DFT results

monoclinic Ag2CuFeO4 [P2/m, monoclinic] by r2SCAN+U → V/N 12.1 Å³ per atom
trigonal Fe8MnTa3 [P3m1, trigonal] by r²SCAN → net spin moment 1.66 μ_B/atom
monoclinic C3Hf2Mo2 [C2/m, monoclinic] by r²SCAN → surface energy γ of the lowest-energy face in its most stable termination at the carbon-rich limit 1.96 J/m², electron work function for the energetically most favorable surface orientation and termination in the carbon-rich limit 3.77 eV
rhombohedral CMgN2 [R-3m, rhombohedral] by G0W0 from r2SCAN → computed G0W0+SOC direct band gap 7.23 eV, lowest direct bandgap relative to the fundamental bandgap (one-shot GW with spin-orbit interaction) 0.50 eV
MgTi(PO4)2 [Pmc21] by r2SCAN+U → V/N 11.5 Å³ per atom
hexagonal C2GaZr4 [P63/mmc, hexagonal], (20-21) facet by r²SCAN → WF 3.24 eV
monoclinic AlNbO4, neutral O vacancy by r2SCAN with the RPA's correction → formation energy of a neutral O vacancy including the random phase approximation correction 5.89 eV
tetragonal CaPd6Ti [P4/mmm, tetragonal] by r²SCAN → crystallographic density Dx 9.47 g/cm³, ΔE vs. competing phases 16 meV per atom, cohesive energy 4.52 eV/atom, density of states at the Fermi level 0.61 per eV per atom
Sc9Ga3O2 [P-3m1] by r²SCAN → maximum magnetic moment on an individual atom 0.26 μ_B, Js 0.17 T, abs((N_↑ − N_↓)/(N_↑ + N_↓)) at EF 14 %, energy of the lowest non-ferromagnetic order relative to the ferromagnetic state 4 meV per magnetic atom
orthorhombic NiPdSi2 [Pmc21, orthorhombic], (110) facet by r²SCAN (remark: on (110), next to Si) → r²SCAN co-adsorption energy of adjacent H2S fragments -1.91 eV
monoclinic GeO5Sc2 [C2/c, monoclinic] by HSE06 → computed minimum direct band gap 6.18 eV, computed fundamental gap including spin–orbit effects 6.18 eV
orthorhombic AsNiSc2 [Amm2, orthorhombic] by r2SCAN+rVV10 → modulus of elasticity in shear 67 GPa, Young's modulus E 168 GPa
hexagonal BCLi [P63/mmc, hexagonal], (0001) facet by r2SCAN+rVV10 (remark: may be polar) → surface energy σ 2.25 J/m²
ScV3O9 [P21/m], no spin by HSE06 → V/N 10.0 Å³ per atom
orthorhombic In5ZnZr6 [Cmmm, orthorhombic], (100) facet by r²SCAN → WF 3.90 eV
cubic Ca26CdO27 [Fm-3m, cubic] by r2SCAN0 → crystallographic density Dx 3.59 g/cm³, ΔE vs. competing phases 0 meV per atom